Simulation summary

With r2SCAN, we obtain for a Zn atom (bonded to 4 O; 2.67 Å from the defect) at an O vacancy holding two H (charge +2; as one H on metal and a hydroxyl; the missing O was bonded to 3 In and 1 Zn; nearest metals In at 2.0 Å, In at 2.3 Å, In at 2.4 Å, Zn at 2.4 Å and Zn at 3.0 Å) in amorphous InGaZnO4 (remark: not checked against measurements; a learned potential made the glass; without the cell's charged background, about 0.2 eV higher per unit of positive charge; with the core hole its sign may differ) an initial-state Zn 1s core-level shift (CLS) from the mean Zn binding energy in the defect-free film of -0.19 eV and a change in the atom's initial-state Zn 1s binding energy on introducing the defect of 0.23 eV.